Task: estimate the PBEsol on r2SCAN geometries result for Pb replacing Ta at the coherent twin interface with (112) twin plane in cubic Ta (space group Im-3m) (after sliding sideways from the ideal structure) (remark: not checked against measurements; the reference site may not be converged).
Answer: ΔE_seg (site adjacent to the fault plane, nearest position, negative = segregation favored) -0.057 eV

Q: What does PBEsol on r2SCAN+rVV10 geometries give for a slab model of the orthorhombic Pca21 HfO2 (101) surface (free-standing, 4 cation layers) (polar axis c, 1×2 cell, with 1 × (O²⁻ added on the positive face and O²⁻ taken off on the negative face) per 73 Å² cell) (remark: not checked against measurements)?
A: The bulk energy difference ΔE, parent phase minus monoclinic (P21/c) phase is 60.0 meV per cation.

Q: What does rev-vdW-DF2 give for CH3CNCH3* on Ni/Si-terminated NiSi(111)?
A: The total net Bader charge summed over the adsorbate atoms is -0.96 e, the ΔΦ upon adsorption (1 adsorbate per 1.16 nm²) is -0.97 eV and the upper end of the adsorbate's harmonic vibrational spectrum is 3028 cm⁻¹.

Task: estimate the r2SCAN result for an In atom (neighbours O at 2.13, 2.14, 2.15, 2.24, 2.25 and 2.41 Å; nearest metal Ga at 3.04 Å) in amorphous mixed oxide of indium, gallium and zinc in the atomic proportions 4:2:3 (defect-free, quenched sample 6) (remark: not checked against measurements; a learned potential made the glass).
Answer: In 1s XPS binding energy shift (initial-state approximation) referenced to the mean of all In sites in the defect-free film 0.30 eV